Simulation summary

Crystal	Symmetry	System	Method	Remark	Result
gaseous CuC5F6HN2 in the saturated vapor over solid Cu3(C5HF6N2)3 (C5HF6N2 has SMILES FC(F)(F)c1cc(C(F)(F)F)[n-]n1)	-	molecular crystal, space group P-1, 2 formula units per primitive cell	r²SCAN-D4//rev-vdW-DF2	the same calculation in rev-vdW-DF2 missed its lab check on differences between like compounds; melting and decomposition are ignored; this method overstates metal-organics' vapor pressures, on average over tenfold; a very soft mode may overstate the entropy and pressure	mole fraction (at the temperature where the vapor pressure is 1 Torr) 2.4e-20
the reaction AlH2(CH3)* → AlH(CH3)* + H* on Al/Ir-terminated IrAl(110)	-	-	optB88-vdW//rev-vdW-DF2	the same calculation in rev-vdW-DF2 missed its lab check	energy of the transition state relative to the gas-phase reactant -3.46 eV
reaction Mo(C6H6)2* → Mo(cyclo[CCHCHCHCHCH])(C6H6)* + H* on Mo(110) precovered with 11.4 H per nm²	-	cell cross-section 1.75 nm^2	harmonic transition-state theory on RPBE//rev-vdW-DF2	the barrier may be too high, as the path starts above the reactants' lowest state; may be too fast, as any rise to the separated fragments isn't counted; the reactant is unbound in this method, so this means little	log10 of the forward rate constant in s⁻¹ (200 °C) 8.0; log10 of the forward rate constant in s⁻¹ (300 °C) 8.8; log10 of the forward rate constant in s⁻¹ (400 °C) 9.4
free-standing (111) slab of polar orthorhombic (Pca21) ZrO2 with 5 cation layers	-	biaxially strained by -1.5%, bare surfaces, polar axis [001]	r²SCAN+rVV10	not checked against measurements	in-plane stress along the cell's 7.07 Å edge (of the equally strained bulk crystal, positive if tensile) -5.73 GPa; in-plane stress perpendicular to the cell's 7.07 Å edge (of the equally strained bulk crystal, positive if tensile) -6.49 GPa; in-plane shear stress magnitude along the cell's 7.07 Å edge (of the equally strained bulk crystal) 0.50 GPa
H-covered Si(100)-p(2×1) with all dimers doubly occupied (one H per dimer Si)	-	Cl atom (bonded to Si of the surface) of reacted SnCl4 (split into Cl3Sn (on Si) and Cl (on Si)), coverage 0.85 × 10¹⁴ cm⁻²	r²SCAN on r²SCAN+rVV10 geometries	other products may be lower	Bader charge of Cl (ground state) -0.75 e; Bader charge of Cl (with the core hole, counting its charge) -0.02 e; adsorbate's gain of Bader electrons with the core hole (which overstates the charge transfer) 0.19
Ti_3/NH-TiN(111) (full NH layer on the next N sites)	-	putative ground state, reactive adsorption included	r²SCAN+rVV10	this method missed its lab check; it reacts with the surface, and a lower structure may well be missing; an idealized termination	binding energy per atom against isolated adatoms (positive if bound) 1.49 eV; energy per atom relative to the bulk metal -1.31 eV; binding energy per atom against free atoms (positive if bound) 6.18 eV
O vacancy in the vicinity of the a-SiO2/a-ZrO2 interface	-	0.3 Å into the amorphous ZrO2 from interface 1, total charge +2, reaction: H in the O vacancy + H on a nearby anion → the vacancy + H2	HSE06 + transition-state theory with a kT/h prefactor	one path at one site in one model; the reactants have a lower arrangement; not checked against measurements	log10 of the zero-point-corrected forward rate per second (at 125 °C) -6.9; log10 of the zero-point-corrected forward rate per second (at 400 °C) 1.5
gaseous TeH(NEtMe)⁺	-	doublet, cation of: (ethylmethylamido)hydridotellurium	ωB97X-D3(BJ)	the ion is at best metastable	Te-H distance (center to ligand) 1.654 Å; Te-N distance 1.959 Å; H-Te-N angle 92 degrees
SiMe4 adsorbed on α-cristobalite SiO2(101) with 4.9 Si-CH3 per nm²	-	coverage 0.61 per nm², intact	rev-vdW-DF2//r²SCAN+rVV10	not checked against measurements	adsorption energy (negative if bound) -0.28 eV
*BH3 + *Cl → *BH2 + *HCl on Rh(111)	-	-	rev-vdW-DF2	this method missed its lab check; probably too high; only an estimate, as no saddle converged	activation barrier from the separately adsorbed reactants 1.58 eV
wurtzite GaN doped with 25% La on the cation sites	-	0 GPa, Ga36La12N48 quasirandom supercell, single configuration	HSE06	not checked against measurements	static permittivity perpendicular to c (at fixed strain) 13.73; static permittivity along c (at fixed strain) 16.20
gaseous Hf(OMe)3(SMe)	-	name: (methanethiolato)trimethoxohafnium	ωB97X-D3(BJ)	-	shortest Hf-O distance (center to ligand) 1.915 Å; longest Hf-O distance (center to ligand) 1.925 Å; Hf-S distance 2.444 Å; smallest O-Hf-O angle 109 degrees; largest O-Hf-O angle 111 degrees; smallest O-Hf-S angle 107 degrees
FeSi-type ruthenium monosilicide	-	arsenic at an interstitial site (As_i)	DD-RSH-CAM	a lower state may be missing; the guest may have taken a host atom's site; this method missed its lab check	highest stable charge 1 e; lowest stable charge 0.00 e
SiClOCH3 adsorbed on Si-terminated NbSi2(10-12)	-	-	rev-vdW-DF2	-	net Bader charge on the adsorbate -0.23 e; work function change on adsorption (one adsorbate per 1.53 nm²) -0.30 eV; highest harmonic wavenumber of the adsorbate 3045 cm-1
gas-phase reaction Pt(CO)3(NH3) → Pt(CO)2(NH3) + CO	-	-	a collision-limit estimate on ωB97M(2)//PBE0-D3(BJ)	not checked against measurements	log10 of an upper bound on the high-pressure rate constant in s⁻¹ (200 °C) 11.1; log10 of an upper bound on the high-pressure rate constant in s⁻¹ (300 °C) 12.3
m-hafnia	-	titanium dopant on a hafnium site (Ti_Hf)	r2SCAN	-	distance from the Ti atom to its nearest neighbour, O (charge -2) 2.12 Å; displacement of the Ti atom from the lattice site (charge -2) 0.05 Å
the gas-phase reaction ZnMe(OEt) → Zn(OEt) + Me	-	-	a collision-limit estimate on ωB97M-V//PBE0-D3(BJ)	not checked against measurements	log10 of an upper bound on the high-pressure rate constant in s⁻¹ (200 °C) -17.6; log10 of an upper bound on the high-pressure rate constant in s⁻¹ (300 °C) -11.4; log10 of an upper bound on the high-pressure rate constant in s⁻¹ (400 °C) -7.1
a free-standing (01-11) film of 6 cation layers cut from hexagonal (P-3m1) La2O3	-	indexed on a 3.9 × 3.9 × 6.1 Å cell, 2×1 cell, with 3 H2O taken up on each face per 55 Å² cell	r²SCAN+rVV10	not checked against measurements	energy relative to the bulk hexagonal (P-3m1) phase and free H2O at 0 K -92.6 meV per cation
adsorbed S atom on the Ir(111) surface	-	lowest-energy site at a coverage of 1.7 S/nm²	RPBE on rescaled rev-vdW-DF2 geometries	the same calculation in rev-vdW-DF2 missed its lab check on pure metals	adsorption energy (S taken from gaseous H2S minus H2, negative if exothermic) -1.84 eV
reaction Ti(CH3CH(CH2)CH3)I3* + H* → TiI3* + CH3CH(CH3)CH3* on Al-terminated γ-TiAl(110)	-	-	optB88-vdW//rev-vdW-DF2	the same calculation in rev-vdW-DF2 missed its lab check; a lower path, on which other bonds change too, may exist	activation barrier from the separately adsorbed reactants 1.54 eV
H-covered GaN(0001)	-	reaction GaCl(g) + H* → GaHCl* (insertion in a surface bond) at a surface Ga atom, H on three top atoms in four, 1.05 nm² cell	transition-state theory on rev-vdW-DF2//r²SCAN+rVV10	not checked against measurements	log10 of the rate of crossing the barrier in s⁻¹ (from the gas at 1 Torr, per free site, 700 °C) 0.0; log10 of the rate of crossing the barrier in s⁻¹ (from the gas at 1 Torr, per free site, 900 °C) 0.4; log10 of the rate of crossing the barrier in s⁻¹ (from the gas at 1 Torr, per free site, 1100 °C) 0.7; log10 of the rate constant of crossing the barrier in s⁻¹ (from the adsorbed state, 700 °C) 3.0; log10 of the rate constant of crossing the barrier in s⁻¹ (from the adsorbed state, 900 °C) 4.7; log10 of the rate constant of crossing the barrier in s⁻¹ (from the adsorbed state, 1100 °C) 6.0
hcp cobalt	-	vacancy-assisted diffusion of substitutional ruthenium on cobalt sites, path: the lowest for long-range travel	PBEsol	-	migration barrier 1.01 eV
gaseous CoCp(CO)2	-	name: dicarbonyl(cyclopentadienyl)cobalt	CCSD(T)//ωB97X-D3(BJ)	a large triples correction	adiabatic ionization energy 7.37 eV
gaseous MoF4(OH)	-	name: tetrafluoro(hydroxo)molybdenum	r²SCAN-D4//ωB97X-D3(BJ)	not checked against measurements	vertical ionization energy 9.57 eV; vertical electron affinity 1.84 eV; adiabatic electron affinity 2.56 eV; anion vertical detachment energy 3.03 eV
H adsorbed on clean Ge(100)-p(2×2) with tilted dimers, 4.7 atoms/nm²	-	removal of one surface atom as GeH(g), 1.28 nm^2 surface supercell	RPBE//r²SCAN+rVV10	not checked against measurements; an upper bound	removal energy (at the easiest site found, with any ligands taken from the surface) 4.51 eV
a-In–Ga–Zn–O with cation ratio In:Ga:Zn = 3:1:1	-	O atom (bonded to 2 In and 1 Ga; to 3 In and 1 Ga without the defect; 3.28 Å from the defect) at interstitial H (charge -1; as a hydroxyl; nearest metals In at 2.7 Å, In at 2.7 Å, In at 2.9 Å, In at 3.0 Å and Ga at 3.0 Å)	r2SCAN	not checked against measurements; a learned potential made the glass; metals trap two of the electrons, and in HSE06 such forms are almost never as stable as charge +1; without the cell's charged background, about 0.2 eV higher per unit of positive charge; with the core hole its sign may differ	initial-state O 1s binding-energy shift (relative to its element's mean in the defect-free film) 0.34 eV; initial-state O 1s binding-energy shift (relative to the same atom without the defect) -0.43 eV
gas-phase reaction Cu(OEt) → Cu + OEt	-	-	PBE0-D3(BJ)	not checked against measurements	bond dissociation enthalpy at 298 K 224.8 kJ/mol; reaction entropy at 298 K and 1 bar 126 J/(mol K)
pentatitanium trisilicide (Ti5Si3)	P6_3/mcm	Pt_i migration	optB86b-vdW on r²SCAN geometries	not checked against measurements	migration barrier (along [001]) 0.44 eV; migration barrier (in all three dimensions) 2.95 eV; solution energy at the highest saddle (against bulk Pt) 0.58 eV
amorphous HfO2 on amorphous Al2O3	-	Al atom (bonded to 3 O at 1.81 to 1.86 Å and 1 Hf at 2.99 Å; 1.6 Å from the defect's centre; 0.2 Å into the amorphous HfO2 from the interface) at an O vacancy (charge -1; spin moment 1 μB; 1.7 Å into the amorphous HfO2 from the interface) in a stack	HSE06 ΔSCF	atoms' shifts narrowly missed their lab check; one small model of the interface; the mean of any spin-split line; includes a wider rearrangement of the stack; the frozen core made Al's shifts 12% off in test molecules; the band offset between the layers probably has the wrong sign	core-level Al 2p binding-energy shift (relative to the mean line inside the amorphous Al2O3 without the defect) -1.26 eV
reaction Ta(N(CH3)2)4N* + H* → Ta(N(CH3)2)3N* + HN(CH3)2* on N-terminated ε-TaN(10-11)	-	-	optB88-vdW//rev-vdW-DF2	this method puts whole depositions too far uphill	reaction energy (each species adsorbed separately) -0.94 eV
MoOBr3 on Si-terminated hexagonal MoSi2(10-11)	-	-	r²SCAN+rVV10//rev-vdW-DF2	the same calculation in rev-vdW-DF2 missed its lab check; the surface itself rearranges; some starts fell apart, so it may be short-lived	adsorption energy (negative if bound) -3.63 eV; formation energy (against Mo(s), HBr(g), H2O(g) and H2(g)) -4.39 eV
aqueous cleavage of the Si-O bond of Si(OH)2-O in the ring Si(OH)2O(SiH2O)4 (a cluster model of SiO2) by water (helped by H3PO4)	-	with 3 extra explicit water molecules and 1 M etchant, via an associative route other than the lowest route identified	r²SCAN-D4/SMD//B3LYP-D4	this method missed its lab check	Gibbs energy barrier at 25 °C (largest rise from the reactants or any minimum reached first) 76.5 kJ/mol